DFT results

LC-ωPBE-D3(BJ)/SMD//B3LYP-D4 run on aqueous cleavage of the Si-O bond of Si(OH)3-OSiH3 (a cluster model of SiO2) by water (helped by NH4⁺), 3 further explicit waters, etchant at 1 mol/L, associative path (remark: this method missed its lab check) finished: ΔG‡ at 25 °C (maximum rise in G from the reactants or any prior minimum) = 84.4 kJ/mol, lg(k/s⁻¹) per bond from Eyring theory at 25 °C and c(etchant) = 1 mol/L = -2.0
ωB97M-V/SMD//B3LYP-D4 run on the aqueous cleavage of the Si-O bond of Si(OH)2-O in the ring Si(OH)2O(Si(OH)2O) (a cluster model of strained SiO2) by acid hydrolysis with H3O⁺, 3 further explicit waters, etchant at 1 mol/L, an alternative to the lowest path found, associative path (remark: this method missed its lab check; probably too high, as the hydronium must stay beside the bond) finished: ΔG‡ at 25 °C (maximum rise in G from the reactants or any prior minimum) = 60.7 kJ/mol
ωB97M-V/SMD//B3LYP-D4 run on aqueous H2O2 oxidation, with HF participating, of the Si–Ge bond in a cluster mimicking SiGe (Si(GeH3)(OH)2-GeH3), 3 further explicit waters, etchant at 1 mol/L, its parts already together, multistep oxidation (remark: this method missed its lab check; ωB97M-V's barriers for Ge and SiGe are far above those from measured etch rates) finished: ΔG‡ at 25 °C (maximum rise in G from the reactants or any prior minimum) = 92.1 kJ/mol, lg(k/s⁻¹) per bond from Eyring theory at 25 °C and c(preassociated etchant) = 1 mol/L = -3.3
r2SCAN-D4/SMD//B3LYP-D4 run on H2O2-mediated In–O bond scission in the In2O3 model cluster In(OH)2(H2O)-OIn(OH)2(H2O) in water without cleavage of the etchant's O–O bond, 3 further explicit waters, etchant at 1 mol/L, a path on which the metal first binds the new group (remark: this method missed its lab check; the metal has fewer neighbors than in many solids, so may react far more easily than its film; the metal may hold too few waters; ωB97M-V's barriers on metals are below measured ones; forms with a further bridge, which can be much lower, were left out) finished: ΔG‡ at 25 °C (maximum rise in G from the reactants or any prior minimum) = 39.5 kJ/mol, lg(k/s⁻¹) per bond from Eyring theory at 25 °C and c(etchant) = 1 mol/L = 5.9
ωB97M-V/SMD//B3LYP-D4 run on aqueous reaction in which water, with the aid of H3PO4, breaks the Si-Cl bond on post-halogen-etch silicon (modeled as the cluster Si(SiH3)3-Cl), 3 further explicit waters, etchant at 1 mol/L, associative path (remark: this method missed its lab check) finished: ΔG‡ at 25 °C (maximum rise in G from the reactants or any prior minimum) = 35.8 kJ/mol, lg(k/s⁻¹) per bond from Eyring theory at 25 °C and c(etchant) = 1 mol/L = 6.5, common logarithm of the per-bond second-order rate constant k_2 in L mol⁻¹ s⁻¹ (Eyring theory, 25 °C, infinite dilution) = 6.5
ωB97M-V/SMD//B3LYP-D4 run on aqueous Si-O scission with H2SO4 as the etching species (SiF3-OSiH3 cluster for SiO2), 3 further explicit waters, etchant at 1 mol/L, its parts already together, an alternative to the lowest path found, associative path (remark: this method missed its lab check) finished: ΔG‡ at 25 °C (maximum rise in G from the reactants or any prior minimum) = 66.0 kJ/mol
ωB97M-V/C-PCM//B3LYP-D4 run on Ge(SiH3)F2-H + OH⁻ (aqueous Ge-H cleavage, SiGe cluster model), 3 further explicit waters, etchant at 1 mol/L, associative path (remark: this method missed its lab check; rough, as its top isn't a saddle; ωB97M-V's barriers for Ge and SiGe are far above those from measured etch rates) finished: ΔG‡ at 25 °C (maximum rise in G from the reactants or any prior minimum) = 121.2 kJ/mol, lg(k/s⁻¹) per bond from Eyring theory at 25 °C and c(etchant) = 1 mol/L = -8.4
ωB97M-V/SMD//B3LYP-D4 run on aqueous-phase Si–N bond breaking by H2SO4 in silicon nitride modeled by the Si(NH2)2F-NHSiH3 cluster, 3 further explicit waters, etchant at 1 mol/L, its parts already together, associative path (remark: this method missed its lab check; probably overstates the barrier, as another protonated group would leave first; ωB97M-V's Si-N barriers are far below those from measured etch rates) finished: ΔG‡ at 25 °C (maximum rise in G from the reactants or any prior minimum) = 36.6 kJ/mol, lg(k/s⁻¹) per bond from Eyring theory at 25 °C and c(preassociated etchant) = 1 mol/L = 6.4